First-principles data

r2SCAN run on interstitial H near the a-HfO₂/a-In₂O₃ interface, depth of 3.0 Å in amorphous HfO₂ from interface 2, 1 O neighbor(s) in charge state +1, 3 Hf neighbor(s) in charge state -1 (remark: one site in one model; one charge is only metastable; not converged with the cell's size; the same calculation in HSE06 missed its lab check) finished: thermodynamic transition level ε(+1/-1) relative to the valence band maximum of amorphous In₂O₃ = 2.71 eV